Calculated properties

We ran PBEsol on Rb4Al3GaO8 (P-4m2) and found that its formation energy from the elements is -2.38 eV atom⁻¹.

When FePtPdNi (Pmmm, orthorhombic) is calculated with r2SCAN (remark: doubtful: it includes the strain energy of another functional's geometry), the formation energy from the elements is -0.21 eV atom⁻¹.

When YPt5 (P6/mmm, hexagonal) is calculated with PET-OMat-S (machine-learned potential), the formation energy from the elements is -0.70 eV atom⁻¹.

When TiSnS4 (Imma, orthorhombic) is calculated with PET-OMat-S (machine-learned potential), the formation energy from the elements is -0.77 eV atom⁻¹.

When ordered HfGe0.5Si0.5O4 (Imm2, orthorhombic) is calculated with PBEsol, the formation energy from the elements is -2.76 eV atom⁻¹.

When ordered Ta0.5Nb0.5N (Imm2, orthorhombic) is calculated with LDA, the formation energy from the elements is -1.55 eV atom⁻¹.

When LaAgOS (P4/nmm, tetragonal) is calculated with MACE-MPA-0 (machine-learned potential), the formation energy from the elements is -2.09 eV atom⁻¹.

We ran MACE-MPA-0 (machine-learned potential) on Ca2PbTiO6 (I4/m) and found that its formation energy from the elements is -2.52 eV atom⁻¹.

We ran SevenNet-l3i5 (machine-learned potential) on YNi3Rh2 (P6/mmm, hexagonal) and found that its formation energy from the elements is -0.29 eV atom⁻¹.

When ordered Ba0.5Sr1.5AlNbO6 (I4mm, tetragonal) is calculated with PBEsol, the formation energy from the elements is -3.03 eV atom⁻¹.

We ran PET-MAD-S 1.6+D3(BJ) (machine-learned potential) on Pb3SnI8 (P2/m, monoclinic) and found that its formation energy from the elements is -0.94 eV atom⁻¹.

We ran LDA on W2MoS3Se3 (Cm, monoclinic) (remark: doubtful: it includes the strain energy of another functional's geometry) and found that its formation energy from the elements is -0.84 eV atom⁻¹.

We ran r2SCAN on Sr3Si6N2O12 (P-3, trigonal) and found that its formation energy from the elements is -2.94 eV atom⁻¹.

We ran PBEsol on ordered In0.5Ga0.5As (Cm, monoclinic) and found that its formation energy from the elements is -0.24 eV atom⁻¹.

When SnSiGe2S8 (C2) is calculated with PBE, the formation energy from the elements is -0.35 eV atom⁻¹.

We ran PBE on a freestanding sheet of ordered BiSbSe1.5S1.5 and found that its formation energy from the elements is -0.29 eV atom⁻¹.

We ran optB88-vdW on a freestanding sheet of MnPS3 (C2/m, monoclinic) (1 layer) (remark: not the ground state; doubtful: it includes the strain energy of another functional's geometry) and found that its formation energy from the elements is -0.46 eV atom⁻¹.

We ran r2SCAN on PbS (P63mc) and found that its formation energy from the elements is -0.62 eV atom⁻¹. As measured, PbS (Fm-3m) has a formation enthalpy of -100.4 kJ/mol (298 K).

When ordered Zr0.8Ti0.2C (C2/m, monoclinic) is calculated with PW91 (remark: doubtful: it includes the strain energy of another functional's geometry), the formation energy from the elements is -0.95 eV atom⁻¹.

When SnGeSi5C5 (Cm, monoclinic) is calculated with optB88-vdW (remark: doubtful: it includes the strain energy of another functional's geometry), the formation energy from the elements is 0.58 eV atom⁻¹.

We ran RPBE on ordered Mg0.5Zn0.5SnO2 (P4/mmm, tetragonal) and found that its formation energy from the elements is -1.08 eV atom⁻¹.

We ran LDA on CaMgSi2O6 (R-3, rhombohedral) and found that its formation energy from the elements is -3.06 eV atom⁻¹. When CaMgSi2O6 (diopside, C2/c) is measured, the formation enthalpy is -3206.2 kJ/mol, or -3.323 eV/atom (298 K).

When Al3In3P4As2 (Cm, monoclinic) is calculated with PBE+D3(BJ)+SOC (remark: doubtful: it includes the strain energy of another functional's geometry), the formation energy from the elements is -0.33 eV atom⁻¹.

When SnSi2CGe2 (Imm2) is calculated with PBEsol, the formation energy from the elements is 0.37 eV atom⁻¹.